Computed values

Within r²SCAN, La on Hf's site near the interface of monoclinic HfO2(001) on amorphous SiO2 (0.9 Å into the monoclinic HfO2 from interface 2, at a site bonded to 7 O) (remark: one site in one model; a metastable level in HSE06; involves a charge at which the stack's own anions bond to each other; the same calculation in HSE06 missed its lab check) is found to have a trap level E<sub>t</sub>(+1/0) above E<sub>V</sub> of monoclinic HfO<sub>2</sub> of 0.56 eV.